Calculated properties

1. second intermediate in the aqueous cleavage of the Sc-N bond of ScCl2(H2O)-NHSc(OH)2(H2O) (a cluster model of ScN) by H2O2 (keeping its O-O bond), 3 further explicit waters, etchant at 1 mol/L, a path on which the metal first binds the new group; at this point: with the bond whole and a new group other than water on the metal: B3LYP-D4/C-PCM scandium–nitrogen separation along the bond to the leaving group 2.177 angstrom
2. surface-chlorinated monoclinic HfO2(-111) (Cl coverage: 9.2 atoms/nm²), reaction Hf(OH)2* + Cl* + H2O(g) → Hf(OH)3* + HCl(g) at a top Hf atom (originally bonded to 4 O and 3 Cl), A = 1.31 nm² per surface cell: rev-vdW-DF2//r2SCAN+rVV10 (remark: not checked against measurements; a state may be metastable; includes the strain of a crowded layer; may include a rearrangement of the surface) reaction energy of ligand uptake -0.04 eV
3. titanium disilicide (TiSi2) (Cmcm), Ar at a vacancy trap on the Si sublattice, minimum-energy Si position, Ar coordination: 4 Ti + 8 Si: RPBE on rescaled r2SCAN geometries (remark: not checked against measurements; the lowest interstitial has a host atom off its site, which may take a high barrier to reach; the small cell strains the interstitial, raising its energy; includes the vacancy's move to another kind of site) vacancy trapping energy of interstitial argon neglecting zero-point energy (positive when trapping is favorable) 4.37 eV, zero-point-corrected vacancy binding energy E_bind of interstitial Ar (ZPE from r2SCAN, positive when binding is favorable) 4.38 eV
4. monoclinic zirconia, Ti-Sc pair (Ti_{Zr}–Sc_{Zr}), charge 0, spin 1/2, about C1 symmetry, nucleus: Ti with 7 O at 1.81 to 2.44 Å, part of the defect, 4.21 Å from the atom with the most spin: PBEsol on HSE06 geometries (remark: not checked against measurements; a lower, rearranged state exists) e²qQ/h of ⁴⁷Ti 19.9 MHz
5. gaseous TiOI2, name: diiodooxotitanium: binary-encounter-Bethe (BEB) theory on G0W0 levels//ωB97X-D3(BJ) (remark: not checked against measurements) total electron impact ionisation cross-section at 70 eV 15.5 Å², total electron impact ionisation cross-section at 100 eV 14.5 Å², total electron impact ionisation cross-section at 200 eV 11.0 Å², total electron impact ionisation cross-section at 500 eV 6.31 Å², total electron impact ionisation cross-section at 1000 eV 3.79 Å²
6. Pb2ZrTiO6 (R3m), interstitial Fe: DFT-HSE06 (remark: a lower state may be missing; less sure for a partly filled d or f shell; a charge may not be stable; the host's gap is unsure; this method missed its lab check) (4+/5+) thermodynamic transition level above the valence band edge 0.23 eV, (4+/5+) thermodynamic transition level below the conduction band edge 3.69 eV, (+/2+) thermodynamic transition level above the valence band edge 3.00 eV, (+/2+) thermodynamic transition level below the conduction band edge 0.92 eV, (0/+) thermodynamic transition level above the valence band edge 3.14 eV, (0/+) thermodynamic transition level below the conduction band edge 0.78 eV
7. V_Ga near the interface of SiO2 on polar GaN surfaces, depth 3.9 Å in GaN, interface 2 = N-polar (000-1) GaN meeting SiO2, 4 N nearest neighbours: TASK (remark: one site in one model; a metastable level in HSE06; the defect moves or rebonds away from this site; not converged with the cell's size; an unsure charge correction; the same calculation in HSE06 missed its lab check) ε(+3/+2) − E_VBM, GaN 0.71 eV
8. ZrSiO4 (I41/amd), vacancy of O next to a vacancy of Si, charge -1, spin 1/2, about C1 symmetry, nucleus: Si with 4 O at 1.62 to 1.63 Å, 5.49 Å from the atom with the most spin: DD-PBE0 on HSE06 geometries (remark: this charge is never the stable one; the isotropic part lacks core polarization) isotropic hyperfine interaction with the ²⁹Si nucleus -0.56 MHz, anisotropic ²⁹Si hyperfine constant b (A∥ = a + 2b) -0.18 MHz
9. A-type lanthanum oxide, N incorporated on the O sublattice, charge +4, at a 4-fold site of O, C1 but nearly Cs symmetry, local vibrational mode: the 2nd highest of 3, an asymmetric O-N-O stretch: PBEsol at r2SCAN's lattice (remark: its lab check passed, but had no case like this) vibrational frequency in the harmonic approximation 897 1/cm
10. amorphous ternary oxide containing indium and zinc in a mole ratio of 1 to 5, O atom (bonded to 2 In and 1 Zn; 3.28 Å from the defect) at interstitial H (charge -1; as H on metal; nearest metals Zn at 1.7 Å, Zn at 1.7 Å, Zn at 2.9 Å, Zn at 3.1 Å and Zn at 3.2 Å): HSE06 on r2SCAN geometries (remark: such values missed their lab check; a learned potential made the glass; usually not the lowest form at this charge) NQCC C_Q for ¹⁷O 4.79 MHz
11. N2_ads → 2 N_ads on Rh(211) (NH precoverage = 9.4 nm⁻²), lateral cell area: 1.07 nm²: harmonic transition-state theory on optB88-vdW//rev-vdW-DF2 (remark: the same calculation in rev-vdW-DF2 missed its lab check on clean surfaces' barriers; the layer rearranges into a higher form than its reference, and a lower one may exist; the barrier may be too high, as the path starts above the reactants' lowest state) log10 of the reverse reaction rate per site in s⁻¹ at unit coverages and 300 °C 6.5
12. Rh in place of one Mo atom 4.6 Å below the Si-terminated hexagonal MoSi2(10-11) surface: BEEF-vdW on rescaled rev-vdW-DF2 geometries (remark: the same calculation in rev-vdW-DF2 missed its lab check on pure metals) formation energy of substitutional Rh on the Mo site (referenced to the elemental solids) 0.39 eV